DFT results

Cd3Os4Si3 in C2/m, no. 12; DFT (PBEsol); volume: 14.9 Å³/atom
SnWSe4, freestanding sheet; DFT (PBE); density of states within about 0.2 eV of the Fermi level: 0.429 states/eV per atom